TaNbCN in Cm by PET-OMAD-S (machine-learned potential) → ΔEf -0.85 eV atom⁻¹
LiYS2 in R-3m by PET-OMat-S (machine-learned potential) → ΔEf -1.88 eV atom⁻¹
BiSbTe3 in R3m by DFT-PBEsol (remark: doubtful: it includes the strain energy of another functional's geometry) → ΔEf -0.16 eV atom⁻¹
W2ZrSi2 in I4/mmm by SevenNet-l3i5 (machine-learned potential) → ΔEf -0.42 eV atom⁻¹
Zr3TiSnAl3 in Pm by DFT-PBE → ΔEf -0.41 eV atom⁻¹
Co2PdSi6 in Immm by DFT-PBE → ΔEf -0.39 eV atom⁻¹
kagome LuMn6Sn6, ferromagnetic by DFT-PBEsol (remark: doubtful: it includes the strain energy of another functional's geometry) → ΔEf -0.12 eV atom⁻¹
InGaSeTe in R3m by PET-OMat-S+D3(BJ) (machine-learned potential) → ΔEf -0.40 eV atom⁻¹
MgCl2, sheet by DFT-PBEsol → ΔEf -1.93 eV atom⁻¹
ZrWS4 in P-6m2 by PET-OMAD-S (machine-learned potential) (remark: doubtful: it includes the strain energy of another functional's geometry) → ΔEf -1.09 eV atom⁻¹
Ca2AuGaO4 in P4/mmm by PBE+D4 (remark: doubtful: it includes the strain energy of another functional's geometry) → ΔEf -1.72 eV atom⁻¹
V2MoSe6 in P4_2/mnm by DFT-r2SCAN (remark: doubtful: it includes the strain energy of another functional's geometry) → ΔEf -0.55 eV atom⁻¹
SnPbSi in P3m1 by PET-OMAD-S (machine-learned potential) → ΔEf 0.27 eV atom⁻¹
NiAg3Al3 in Cm by PET-OMat-S (machine-learned potential) → ΔEf -0.19 eV atom⁻¹
Zr2N2O in P2_1/m, initial structure: P-1 by DFT-r2SCAN → ΔEf -2.31 eV atom⁻¹
Ni3Sn2Bi2 in C2/m by DFT (LDA) (remark: doubtful: it includes the strain energy of another functional's geometry) → ΔEf -0.11 eV atom⁻¹